First-principles data

[PET-MAD, harmonic, on a structure that the potential relaxed and DFT didn't] Ni₄HfAs₄ in C2/m: lowest Γ-point optical phonon frequency from a machine-learned potential (negative if imaginary) = 94 cm⁻¹, highest Γ-point phonon frequency without LO-TO splitting (machine-learning potential) = 255 cm⁻¹, lowest cell-doubling zone-boundary phonon frequency (MLIP, imaginary modes shown as negative) = 52 cm⁻¹, imaginary soft-mode frequency from an ML potential (most negative value, 0 if none) = 0 cm⁻¹, maximum phonon frequency (machine-learning potential) = 277 cm⁻¹, first moment of the normalised phonon DOS from a machine-learned potential = 168 cm⁻¹
[PET-OMat, harmonic, on a structure that the potential relaxed and DFT didn't] Ti₇Si₃ in Fmmm: lowest Γ-point optical phonon frequency from a machine-learned potential (negative if imaginary) = -21 cm⁻¹, highest Γ-point phonon frequency without LO-TO splitting (machine-learning potential) = 449 cm⁻¹, lowest cell-doubling zone-boundary phonon frequency (MLIP, imaginary modes shown as negative) = -21 cm⁻¹, imaginary soft-mode frequency from an ML potential (most negative value, 0 if none) = -21 cm⁻¹, maximum phonon frequency (machine-learning potential) = 449 cm⁻¹
[PET-MAD, harmonic, on a structure that the potential relaxed and DFT didn't] NbInO₃ in Pca2₁: lowest Γ-point optical phonon frequency from a machine-learned potential (negative if imaginary) = 53 cm⁻¹, highest Γ-point phonon frequency without LO-TO splitting (machine-learning potential) = 781 cm⁻¹, lowest cell-doubling zone-boundary phonon frequency (MLIP, imaginary modes shown as negative) = 14 cm⁻¹, imaginary soft-mode frequency from an ML potential (most negative value, 0 if none) = 0 cm⁻¹, maximum phonon frequency (machine-learning potential) = 790 cm⁻¹, first moment of the normalised phonon DOS from a machine-learned potential = 300 cm⁻¹
[PET-MAD, harmonic, on a structure that the potential relaxed and DFT didn't] Mo₃CaP in P3̄m1: lowest Γ-point optical phonon frequency from a machine-learned potential (negative if imaginary) = 13 cm⁻¹, highest Γ-point phonon frequency without LO-TO splitting (machine-learning potential) = 371 cm⁻¹, lowest cell-doubling zone-boundary phonon frequency (MLIP, imaginary modes shown as negative) = 4 cm⁻¹, imaginary soft-mode frequency from an ML potential (most negative value, 0 if none) = 0 cm⁻¹, maximum phonon frequency (machine-learning potential) = 371 cm⁻¹, first moment of the normalised phonon DOS from a machine-learned potential = 179 cm⁻¹
[PET-OMat, harmonic, on a structure that the potential relaxed and DFT didn't] CrInZn₂S₅ in P3m1: lowest Γ-point optical phonon frequency from a machine-learned potential (negative if imaginary) = 23 cm⁻¹, highest Γ-point phonon frequency without LO-TO splitting (machine-learning potential) = 383 cm⁻¹, lowest cell-doubling zone-boundary phonon frequency (MLIP, imaginary modes shown as negative) = 12 cm⁻¹, imaginary soft-mode frequency from an ML potential (most negative value, 0 if none) = 0 cm⁻¹, maximum phonon frequency (machine-learning potential) = 383 cm⁻¹, first moment of the normalised phonon DOS from a machine-learned potential = 206 cm⁻¹
[PET-MAD, harmonic, on a structure that the potential relaxed and DFT didn't] CaScCF in Pmmn: lowest Γ-point optical phonon frequency from a machine-learned potential (negative if imaginary) = 129 cm⁻¹, highest Γ-point phonon frequency without LO-TO splitting (machine-learning potential) = 527 cm⁻¹, lowest cell-doubling zone-boundary phonon frequency (MLIP, imaginary modes shown as negative) = 73 cm⁻¹, imaginary soft-mode frequency from an ML potential (most negative value, 0 if none) = 0 cm⁻¹, maximum phonon frequency (machine-learning potential) = 611 cm⁻¹, first moment of the normalised phonon DOS from a machine-learned potential = 285 cm⁻¹
[PET-MAD, harmonic, on a structure that the potential relaxed and DFT didn't] Bi2ZnZrO6 in P21/c: lowest Γ-point optical phonon frequency from a machine-learned potential (negative if imaginary) = 55 cm⁻¹, highest Γ-point phonon frequency without LO-TO splitting (machine-learning potential) = 721 cm⁻¹, lowest cell-doubling zone-boundary phonon frequency (MLIP, imaginary modes shown as negative) = 35 cm⁻¹, imaginary soft-mode frequency from an ML potential (most negative value, 0 if none) = 0 cm⁻¹, maximum phonon frequency (machine-learning potential) = 726 cm⁻¹, first moment of the normalised phonon DOS from a machine-learned potential = 271 cm⁻¹
[PET-MAD, harmonic, on a structure that the potential relaxed and DFT didn't] In₂SiO₅ in C2/c: lowest Γ-point optical phonon frequency from a machine-learned potential (negative if imaginary) = 83 cm⁻¹, highest Γ-point phonon frequency without LO-TO splitting (machine-learning potential) = 991 cm⁻¹, lowest cell-doubling zone-boundary phonon frequency (MLIP, imaginary modes shown as negative) = 57 cm⁻¹, imaginary soft-mode frequency from an ML potential (most negative value, 0 if none) = 0 cm⁻¹, maximum phonon frequency (machine-learning potential) = 1009 cm⁻¹, first moment of the normalised phonon DOS from a machine-learned potential = 411 cm⁻¹
[PET-MAD, harmonic, on a structure that the potential relaxed and DFT didn't] Ag5S3 in Cmcm: lowest Γ-point optical phonon frequency from a machine-learned potential (negative if imaginary) = 5 cm⁻¹, highest Γ-point phonon frequency without LO-TO splitting (machine-learning potential) = 467 cm⁻¹, lowest cell-doubling zone-boundary phonon frequency (MLIP, imaginary modes shown as negative) = -29 cm⁻¹, imaginary soft-mode frequency from an ML potential (most negative value, 0 if none) = -29 cm⁻¹, maximum phonon frequency (machine-learning potential) = 467 cm⁻¹
[PET-MAD, harmonic, on a structure that the potential relaxed and DFT didn't] Ca₅GeP₂ in Cmcm: lowest Γ-point optical phonon frequency from a machine-learned potential (negative if imaginary) = -52 cm⁻¹, highest Γ-point phonon frequency without LO-TO splitting (machine-learning potential) = 302 cm⁻¹, lowest cell-doubling zone-boundary phonon frequency (MLIP, imaginary modes shown as negative) = -51 cm⁻¹, imaginary soft-mode frequency from an ML potential (most negative value, 0 if none) = -52 cm⁻¹, maximum phonon frequency (machine-learning potential) = 310 cm⁻¹
[PET-MAD, harmonic, on a structure that the potential relaxed and DFT didn't] BaWF8 in P4/nmm: lowest Γ-point optical phonon frequency from a machine-learned potential (negative if imaginary) = 60 cm⁻¹, highest Γ-point phonon frequency without LO-TO splitting (machine-learning potential) = 658 cm⁻¹, lowest cell-doubling zone-boundary phonon frequency (MLIP, imaginary modes shown as negative) = 39 cm⁻¹, imaginary soft-mode frequency from an ML potential (most negative value, 0 if none) = 0 cm⁻¹, maximum phonon frequency (machine-learning potential) = 661 cm⁻¹, first moment of the normalised phonon DOS from a machine-learned potential = 303 cm⁻¹
[PET-OMat, harmonic, on a structure that the potential relaxed and DFT didn't] CuIn2GeO6 in Pnma: lowest Γ-point optical phonon frequency from a machine-learned potential (negative if imaginary) = 9 cm⁻¹, highest Γ-point phonon frequency without LO-TO splitting (machine-learning potential) = 702 cm⁻¹, lowest cell-doubling zone-boundary phonon frequency (MLIP, imaginary modes shown as negative) = -34 cm⁻¹, imaginary soft-mode frequency from an ML potential (most negative value, 0 if none) = -34 cm⁻¹, maximum phonon frequency (machine-learning potential) = 704 cm⁻¹
[PET-MAD, harmonic, on a structure that the potential relaxed and DFT didn't] In₃C₂ in P2₁/m: lowest Γ-point optical phonon frequency from a machine-learned potential (negative if imaginary) = -13 cm⁻¹, highest Γ-point phonon frequency without LO-TO splitting (machine-learning potential) = 1548 cm⁻¹, lowest cell-doubling zone-boundary phonon frequency (MLIP, imaginary modes shown as negative) = -13 cm⁻¹, imaginary soft-mode frequency from an ML potential (most negative value, 0 if none) = -13 cm⁻¹, maximum phonon frequency (machine-learning potential) = 1615 cm⁻¹
[PET-MAD, harmonic, on a structure that the potential relaxed and DFT didn't] In2B in C2/m: lowest Γ-point optical phonon frequency from a machine-learned potential (negative if imaginary) = -47 cm⁻¹, highest Γ-point phonon frequency without LO-TO splitting (machine-learning potential) = 998 cm⁻¹, lowest cell-doubling zone-boundary phonon frequency (MLIP, imaginary modes shown as negative) = -47 cm⁻¹, imaginary soft-mode frequency from an ML potential (most negative value, 0 if none) = -47 cm⁻¹, maximum phonon frequency (machine-learning potential) = 1012 cm⁻¹
[PET-MAD, harmonic, on a structure that the potential relaxed and DFT didn't] Sn₅AlCa in R3̄m: lowest Γ-point optical phonon frequency from a machine-learned potential (negative if imaginary) = 20 cm⁻¹, highest Γ-point phonon frequency without LO-TO splitting (machine-learning potential) = 263 cm⁻¹, lowest cell-doubling zone-boundary phonon frequency (MLIP, imaginary modes shown as negative) = 11 cm⁻¹, imaginary soft-mode frequency from an ML potential (most negative value, 0 if none) = 0 cm⁻¹, maximum phonon frequency (machine-learning potential) = 285 cm⁻¹, first moment of the normalised phonon DOS from a machine-learned potential = 135 cm⁻¹
[PET-OMat, harmonic, on a structure that the potential relaxed and DFT didn't] CaCo3Cu5 in P3m1: lowest Γ-point optical phonon frequency from a machine-learned potential (negative if imaginary) = 17 cm⁻¹, highest Γ-point phonon frequency without LO-TO splitting (machine-learning potential) = 284 cm⁻¹, lowest cell-doubling zone-boundary phonon frequency (MLIP, imaginary modes shown as negative) = 8 cm⁻¹, imaginary soft-mode frequency from an ML potential (most negative value, 0 if none) = 0 cm⁻¹, maximum phonon frequency (machine-learning potential) = 284 cm⁻¹, first moment of the normalised phonon DOS from a machine-learned potential = 164 cm⁻¹